Calculated properties

| Crystal | Symmetry | Case | Functional | Remark | Result |
|---|---|---|---|---|---|
| Al2InGa3Sb6 | Cm | neutral Sb-on-Ga antisite (site 2 of 2), 36-atom cell | DFT (r2SCAN) | - | average nearest-neighbor outward relaxation at the defect site 0.267 Å; largest displacement magnitude among host-lattice atoms 0.356 Å |
| cubic SrTiO3 | No. 221 | neutral O monovacancy (V_O), 40-atom cell | DFT-PBEsol | - | average nearest-neighbor outward relaxation at the defect site 0.070 Å; largest displacement magnitude among host-lattice atoms 0.098 Å |
| Al6PAs3Sb2 | No. 8 | neutral As monovacancy (V_As) (site 3 of 3), 36-atom cell | DFT-PBE | - | average nearest-neighbor outward relaxation at the defect site -0.268 Å; largest displacement magnitude among host-lattice atoms 0.455 Å |
| Mg5ZnCdSe7 | Imm2 | neutral Mg vacancy (site 3 of 5), 28-atom cell | DFT (r2SCAN) | - | average nearest-neighbor outward relaxation at the defect site 0.072 Å; largest displacement magnitude among host-lattice atoms 0.396 Å |
| Ge5SnN8 | Pm | neutral Sn-on-Ge antisite (site 2 of 5), 28-atom cell | DFT-PBE | - | average nearest-neighbor outward relaxation at the defect site 0.138 Å; largest displacement magnitude among host-lattice atoms 0.243 Å |
| HfTiN2 | No. 1 | neutral Ti monovacancy (V_Ti) (site 1 of 3), 24-atom cell | DFT-PBE | - | average nearest-neighbor outward relaxation at the defect site 0.092 Å; largest displacement magnitude among host-lattice atoms 0.109 Å |
| Be12Ta | No. 12 | neutral Ta on the Be site (Ta_Be) (14-fold site), 26-atom cell | DFT-PBEsol | - | average nearest-neighbor outward relaxation at the defect site 0.111 Å; largest displacement magnitude among host-lattice atoms 0.695 Å |
| Al5PAs4 | No. 160 | neutral As on the Al site (As_Al) (site 3 of 5), 40-atom cell | DFT-PBEsol | - | average nearest-neighbor outward relaxation at the defect site 0.124 Å; largest displacement magnitude among host-lattice atoms 0.142 Å |
| In2PAs | No. 160 | neutral In monovacancy (V_In) (next to 1 As and 3 P), 28-atom cell | DFT-PBE | - | average nearest-neighbor outward relaxation at the defect site -0.121 Å; largest displacement magnitude among host-lattice atoms 0.292 Å |
| TaNbAsP | No. 44 | neutral Ta on the Nb site (Ta_Nb), 36-atom cell | DFT-PBE | - | average nearest-neighbor outward relaxation at the defect site 0.000 Å; largest displacement magnitude among host-lattice atoms 0.004 Å |
| Hg3STe2 | No. 156 | neutral Te monovacancy (V_Te) (site 1 of 2), 24-atom cell | DFT (r2SCAN) | - | average nearest-neighbor outward relaxation at the defect site 0.558 Å; largest displacement magnitude among host-lattice atoms 0.700 Å |
| LaIrIn5 | No. 123 | neutral Ir on the In site (Ir_In) (12-fold site), 28-atom cell | DFT-PBE | - | average nearest-neighbor outward relaxation at the defect site -0.116 Å; largest displacement magnitude among host-lattice atoms 0.170 Å |
| TiMn2B6 | R-3m | neutral B vacancy, 36-atom cell | DFT-PBE | - | average nearest-neighbor outward relaxation at the defect site -0.042 Å; largest displacement magnitude among host-lattice atoms 0.071 Å |
| SnSSe | No. 156 | neutral S monovacancy (V_S) (site 4 of 4), 36-atom cell | PBE+D3(BJ) | - | average nearest-neighbor outward relaxation at the defect site 0.052 Å; largest displacement magnitude among host-lattice atoms 0.634 Å |
| Mg2CdZnO4 | No. 6 | neutral O monovacancy (V_O) (next to 1 Cd, 1 Mg and 2 Zn), under +0.8% of biaxial strain in the (001) plane (on the ordered crystal's own axes), 32-atom cell | DFT-PBEsol | - | average nearest-neighbor outward relaxation at the defect site -0.083 Å; largest displacement magnitude among host-lattice atoms 0.497 Å |
| WMoTe4 | No. 6 | neutral Te on the Mo site (Te_Mo) (site 2 of 2), 24-atom cell | rVV10 | - | average nearest-neighbor outward relaxation at the defect site 0.206 Å; largest displacement magnitude among host-lattice atoms 0.743 Å |
| HfZr5N6 | No. 10 | neutral N monovacancy (V_N) (site 2 of 4), 24-atom cell | DFT-PBEsol | - | average nearest-neighbor outward relaxation at the defect site 0.046 Å; largest displacement magnitude among host-lattice atoms 0.050 Å |
| ZrTiS2Se2 | P-3m1 | neutral Zr vacancy, 24-atom cell | PBE+D3(BJ) | - | average nearest-neighbor outward relaxation at the defect site 0.013 Å; largest displacement magnitude among host-lattice atoms 0.033 Å |
| B2NP | Cm | neutral B vacancy (site 6 of 6), 24-atom cell | DFT-PBEsol | doubtful: the result may have an error that comes from the set-up or the analysis | average nearest-neighbor outward relaxation at the defect site 0.250 Å |
| pyrargyrite (Ag3SbS3) | - | neutral Sb monovacancy (V_Sb), 28-atom cell | DFT-PBEsol | - | average nearest-neighbor outward relaxation at the defect site -0.223 Å; largest displacement magnitude among host-lattice atoms 0.629 Å |
| Y2Ti2GeSi | No. 99 | neutral Ti monovacancy (V_Ti), 24-atom cell | DFT (LDA) | - | average nearest-neighbor outward relaxation at the defect site -0.025 Å; largest displacement magnitude among host-lattice atoms 0.126 Å |
| TaNbN2 | No. 187 | neutral Ta monovacancy (V_Ta), 36-atom cell | DFT-PBEsol | - | average nearest-neighbor outward relaxation at the defect site 0.111 Å; largest displacement magnitude among host-lattice atoms 0.153 Å |
| cubic perovskite BaMoO3 | Pm-3m | neutral Mo vacancy, 40-atom cell | DFT-PBEsol | - | average nearest-neighbor outward relaxation at the defect site 0.141 Å; largest displacement magnitude among host-lattice atoms 0.141 Å |
| In3As2Sb | No. 156 | neutral As monovacancy (V_As) (site 1 of 4), 36-atom cell | DFT-PBEsol | - | average nearest-neighbor outward relaxation at the defect site -0.364 Å; largest displacement magnitude among host-lattice atoms 0.551 Å |